DFT results

Task: estimate the r²SCAN result for a hydrogen–fluorine defect pair (H_i–F_i) in wurtzite gallium(III) nitride (P6_3mc, No. 186) (net spin 1 μB at charge +1 and 0 μB at charge 0, in a metastable form at charge 0) (remark: the same atoms are lower as another defect; one charge would lose its carrier to a band).
Answer: ΔQ in the one-dimensional configuration coordinate diagram (+1/0) 5.20 amu^½ Å and largest shift in atomic position between the relaxed +1 and 0 charge states 0.56 Å

Q: What does rev-vdW-DF2 give for the elementary step NiCl2(ads) → NiCl(ads) + Cl(ads) on N(CH3)2-precovered (3.8 nm⁻²) δ-Ni2Si(100) with Ni termination, indexed in the b < a < c setting (1.05 nm² cell) (remark: this method puts whole depositions too far uphill; the surface itself rearranges; the layer rearranges into a higher form than its reference, and a lower one may exist)?
A: The reaction energy with each species adsorbed separately is -0.42 eV.

Q: What does r²SCAN+rVV10 give for polar Pca2₁ Hf0.5Zr0.5O2 containing Ga on 12.5% of cation sites together with compensating O-site vacancies on 3.12% of O sites ((001) film at 0% biaxial strain, one quasi-random Hf14Zr14Ga4O62 cell, uniform polarization reversal with oxygen crossing the cation planes, through Pbcm) (remark: not checked against measurements; includes an atom's hop to another site)?
A: The ferroelectric switching barrier is 147.4 meV per formula unit, the energy of the switched state relative to the initial state, with the dopant sites unchanged is 18.2 meV per formula unit and the spontaneous polarization Ps (half the switched charge along c) is 76.3 μC/cm².

Task: estimate the DD-r²SCAN result for a nitrogen–boron defect pair (N_O–B_Si) in alpha-quartz silicon dioxide (P3_221, No. 154) (in its lowest form at each charge) (remark: the supercell may bias an open shell's anisotropy; not checked against measurements).
Answer: biaxial strain coefficient of the formation energy ((001) plane, tensile strain positive) in charge state +1, Fermi energy at the valence-band maximum 202 meV/%, rate of change of the formation energy with uniaxial-stress tensile strain along [100], q = +1, Fermi energy at the valence band edge, lowest value over orientations 29 meV/% and maximum strain derivative of the defect formation energy over orientations, uniaxial tension along [100], charge state +1, Fermi level at the VBM 196 meV/%